First-principles data

Calculations on Mo2Pd5Pt5 (C2/m) with r2SCAN meta-GGA yield an average volume of molybdenum atoms by Bader partitioning of 12.5 Å³, an average volume of palladium atoms by Bader partitioning of 14.5 Å³ and an average volume of platinum atoms by Bader partitioning of 16.6 Å³.
With r²SCAN+rVV10, we obtain for CsGdS2 (R-3m) an average volume of cesium atoms by Bader partitioning of 35.4 Å³, an average volume of gadolinium atoms by Bader partitioning of 17.0 Å³ and an average volume of sulfur atoms by Bader partitioning of 32.4 Å³.
With r2SCAN meta-GGA, we obtain for AgIn2GaSn (P4/nmm) an average volume of silver atoms by Bader partitioning of 21.8 Å³, an average volume of indium atoms by Bader partitioning of 23.6 Å³, an average volume of gallium atoms by Bader partitioning of 20.2 Å³ and an average volume of tin atoms by Bader partitioning of 26.8 Å³.
Calculations on Pd8CuAg2 (C2/m) with r2SCAN meta-GGA yield an average volume of palladium atoms by Bader partitioning of 15.5 Å³, an average volume of copper atoms by Bader partitioning of 11.3 Å³ and an average volume of silver atoms by Bader partitioning of 15.1 Å³.
Calculations on C16H20Br4CdN6O8 (P-1) with r²SCAN+rVV10 yield an average volume of cadmium atoms by Bader partitioning of 14.9 Å³, an average volume of carbon atoms by Bader partitioning of 8.4 Å³, an average volume of oxygen atoms by Bader partitioning of 17.5 Å³, an average volume of nitrogen atoms by Bader partitioning of 13.5 Å³, an average volume of hydrogen atoms by Bader partitioning of 4.3 Å³ and an average volume of bromine atoms by Bader partitioning of 33.6 Å³.
Calculations on RbBeAsO4 (Pna21) with r2SCAN meta-GGA yield an average volume of rubidium atoms by Bader partitioning of 25.8 Å³, an average volume of beryllium atoms by Bader partitioning of 1.4 Å³, an average volume of arsenic atoms by Bader partitioning of 7.5 Å³ and an average volume of oxygen atoms by Bader partitioning of 16.1 Å³.
With r2SCAN meta-GGA, we obtain for Ba2AgTeO6 (I4/m) an average volume of silver atoms by Bader partitioning of 14.6 Å³, an average volume of barium atoms by Bader partitioning of 22.5 Å³, an average volume of tellurium atoms by Bader partitioning of 8.5 Å³ and an average volume of oxygen atoms by Bader partitioning of 13.2 Å³.
With r2SCAN meta-GGA, we obtain for PuPdPt2 (P4/mmm) an average volume of plutonium atoms by Bader partitioning of 16.7 Å³, an average volume of palladium atoms by Bader partitioning of 16.1 Å³ and an average volume of platinum atoms by Bader partitioning of 18.9 Å³.
With r2SCAN meta-GGA, we obtain for Pd8Ga2P (P4/mmm) an average volume of palladium atoms by Bader partitioning of 15.7 Å³, an average volume of gallium atoms by Bader partitioning of 12.1 Å³ and an average volume of phosphorus atoms by Bader partitioning of 12.2 Å³.
With r2SCAN meta-GGA, we obtain for CsBi(CO3)2 (C2/c) an average volume of cesium atoms by Bader partitioning of 34.7 Å³, an average volume of bismuth atoms by Bader partitioning of 18.5 Å³, an average volume of carbon atoms by Bader partitioning of 3.3 Å³ and an average volume of oxygen atoms by Bader partitioning of 16.1 Å³.
Calculations on Ti12Sn3Sb (Pmmm) with r2SCAN meta-GGA yield an average volume of titanium atoms by Bader partitioning of 14.6 Å³, an average volume of tin atoms by Bader partitioning of 28.8 Å³ and an average volume of antimony atoms by Bader partitioning of 29.4 Å³.
Calculations on SrAu6Al3 (P1) with r2SCAN meta-GGA yield an average volume of strontium atoms by Bader partitioning of 18.3 Å³, an average volume of gold atoms by Bader partitioning of 26.8 Å³ and an average volume of aluminum atoms by Bader partitioning of 7.8 Å³.